DFT results

monoclinic Al7BN8 in Cm, Ru incorporated on the Al sublattice (RuAl), ordered alloy, Wyckoff position 4b, coordinated by 4 N at an average distance of 1.90 Å; r2SCAN (remark: this charge state isn't settled); Bader charge of the Ru atom (defect charge -2): 0.13 e; Bader charge of the Ru atom (defect charge -3): -0.32 e